Computed values

With LAK on r2SCAN geometries, we obtain for a Zn atom (neighbours O at 1.96, 1.97, 1.98 and 2.05 Å; H at 1.84 Å; nearest metal Zn at 2.89 Å; 1.84 Å from the defect) at interstitial H (charge 0; as H on metal; nearest metals Zn at 1.8 Å, Zn at 1.8 Å, Zn at 2.7 Å, Zn at 2.9 Å and Zn at 2.9 Å) in amorphous gallium-zinc oxide (1:5 Ga:Zn) (remark: a learned potential made the glass; the isotropic part lacks core polarization; this form is never the stable one in HSE06) a Fermi contact term a_iso for ⁶⁷Zn of -41.7 MHz, a principal ⁶⁷Zn hyperfine coupling constant of smallest magnitude of -25.4 MHz, an intermediate-magnitude principal value of the ⁶⁷Zn hyperfine tensor of -48.8 MHz and a principal ⁶⁷Zn hyperfine coupling constant of largest magnitude of -50.9 MHz.
With r²SCAN, we obtain for a Zn atom (neighbours O at 1.92, 1.97 and 1.98 Å; nearest metal Zn at 2.82 Å; 2.09 Å from the defect) at an O vacancy (charge +1; the missing O was bonded to 1 In, 1 Ga and 2 Zn; nearest metals Ga at 1.6 Å, Zn at 2.1 Å, In at 2.3 Å, Zn at 2.7 Å and Ga at 3.4 Å) in amorphous InGaZnO4 generated with a cooling rate of 270 K/ps (remark: not checked against measurements; a learned potential made the glass; the structure isn't a minimum in HSE06; the isotropic part lacks core polarization; this form is never the stable one in HSE06) a Fermi contact term a_iso for ⁶⁷Zn of 101 MHz, a principal ⁶⁷Zn hyperfine coupling constant of smallest magnitude of 92.0 MHz, an intermediate-magnitude principal value of the ⁶⁷Zn hyperfine tensor of 95.0 MHz and a principal ⁶⁷Zn hyperfine coupling constant of largest magnitude of 115 MHz.
Calculations on a Zn atom (neighbours O at 1.85, 1.86 and 1.98 Å; nearest metal Zn at 2.89 Å; 4.55 Å from the defect) at an O vacancy (charge +1; the missing O was bonded to 1 Ga and 2 Zn; nearest metals Zn at 1.7 Å, Ga at 1.9 Å, Zn at 2.5 Å, Zn at 3.4 Å and Zn at 3.4 Å) in amorphous gallium-zinc oxide (1:2 Ga:Zn) with HSE06 on r2SCAN geometries (remark: not checked against measurements; a learned potential made the glass; the isotropic part lacks core polarization; this form is never the stable one in HSE06) yield a Fermi contact term a_iso for ⁶⁷Zn of 10.3 MHz, a principal ⁶⁷Zn hyperfine coupling constant of smallest magnitude of 9.8 MHz, an intermediate-magnitude principal value of the ⁶⁷Zn hyperfine tensor of 10.0 MHz and a principal ⁶⁷Zn hyperfine coupling constant of largest magnitude of 11.2 MHz.